formula, space group, system, functional, result
ScCuIn, "P6_3/mmc, #194", "neutral In vacancy, 36-atom cell", GGA-PBEsol, average DOS within approximately ±0.4 eV of the Fermi level 0.691 states/eV per atom
Pb4Sn2S3Te3, "P3m1, #156", "Al substitutional on Sn (next to 3 S and 3 Te), 1 in 6", GGA-PBEsol, substitutional energy 0.0 eV
ZrSnPt2S8, "P3m1, #156", "neutral Li interstitial, 36-atom cell", HSE06, calculated widest band gap in the vicinity of the Fermi level 0.557 eV; calculated electronic gap between occupied and empty levels 0.000 eV
ScIrCoSn, "F-43m, #216", -, SevenNet-l3i5 (machine-learned potential), enthalpy of formation -0.5 eV per atom